First-principles data

| Crystal | Space group | System | Theory | Remark | Length of the most stretched Ru–Ru bond at 7.5% tensile strain [Å] | Length of the most stretched Ru–Ru bond at 8.8% tensile strain [Å] | Length of the most stretched Ru–Ru bond at 10% tensile strain [Å] | Length of the most stretched Ru–Ru bond at 11.1% tensile strain [Å] | Length of the most stretched Ru–Ru bond at 12.5% tensile strain [Å] | Length of the most stretched Ru–Ru bond at 15% tensile strain [Å] |
|---|---|---|---|---|---|---|---|---|---|---|
| Ru (ruthenium) | P6<sub>3</sub>/mmc, no. 194 | under uniaxial tension along [2-1-13], all other stress components relaxed | r2SCAN | past the first instability in r2SCAN | 2.826 | 2.860 | 2.895 | 2.927 | 2.971 | 3.058 |